DFT results

At the PBEsol ΔSCF on r²SCAN+rVV10 geometries level, a Cl atom (in Cl4Ta; bonded to Ta, and to Hf of the surface) of the adsorbed product of the step O-H* + TaCl5 → O-TaCl4* + HCl on amorphous HfO2 with 6.7 OH per nm² (coverage 0.84 per nm²) (remark: not checked against measurements; one small patch, and a learned potential made the glass; the product may have lower forms) shows a core-level Cl 2p3/2 binding-energy shift relative to Cl bonded to Ta in gaseous TaCl5, a mean over 5 such atoms of -2.64 eV.